SrZnOTe [No. 186]
functional: SevenNet-l3i5 (machine-learned potential)
energy of formation: -1.62 eV per atom

ordered TaW₀.₅Mo₀.₅ [No. 123]
functional: r2SCAN meta-GGA
resistivity from phonons at 300 K (in the basal plane): 6.267 μΩ cm
resistivity from phonons at 300 K (along c): 6.563 μΩ cm
electron-phonon coupling constant λ: 0.432
electrons' mean free path at 300 K: 12.21 nm

KTlI₂ [No. 160], +1.5% [112̄0] uniaxial strain
functional: SG4
static permittivity: 10.4

Pb₂Cd₂S₃Te [No. 160]
functional: r2SCAN meta-GGA
volume: 31.8 Å³ per atom

Cd3Hg2ZnS6 [P3m1]
functional: GGA-PBEsol
remark: doubtful: the gap is so narrow that the bands may be inverted
hole mass (harmonic mean over directions): 0.166 m_e

La₂CuSi [No. 225]
functional: MACE-MPA-0 (machine-learned potential)
volume: 25.0 Å³ per atom

GaAl₄BAs₆ [No. 8]
functional: GGA-PBEsol
remark: doubtful
mean electronic relative permittivity: 11.05
long-wavelength refractive index (mean over directions): 3.324

BiSbSTe₂ [No. 8], +1% [010] uniaxial strain
functional: r²SCAN+D3(BJ)
remark: without LO-TO splitting
top optical phonon: 217 cm⁻¹

In₂B₂N₂SbAs [No. 8]
functional: PET-OMat-S (machine-learned potential)
bulk modulus: 93 GPa

Mg₃Te₂S [No. 9], at a pressure of 1 GPa
functional: GGA-PBEsol
remark: without LO-TO splitting
top optical phonon: 332 cm⁻¹

Si3GeSn2 [I-4m2], +1% biaxial strain in the (001) plane
functional: PBEsol on HSE06 bands with spin–orbit coupling
remark: doubtful
electron mobility at 300 K (mean over directions): 8090 cm²/(V s)
electron mobility at 300 K (in the strained plane, on average): 9233 cm²/(V s)
electron mobility at 300 K (normal to the strained plane): 5806 cm²/(V s)

CaHgI₂ [No. 166], (112̄0) biaxial strain, ε = +1.5%
functional: r2SCAN meta-GGA
volume: 44.5 Å³ per atom

monoclinic Y₂O₃, +2.25% shear deformation between [100] and [010]
functional: r2SCAN meta-GGA
mean distance to the nearest neighbour: 2.231 Å
shortest distance from Y to its first shell of neighbours: 2.186 Å
longest distance from Y to its first shell of neighbours: 2.711 Å

YScAg₂ [No. 123]
functional: r²SCAN+D3(BJ)
volume: 21.4 Å³ per atom

LiBeSb [No. 129]
functional: GGA-PBEsol
energy of formation: -0.01 eV per atom

PdNi₂Sn₄ [No. 166]
functional: r2SCAN meta-GGA
lowest optical phonon at the zone centre (negative if imaginary): 81.58 cm⁻¹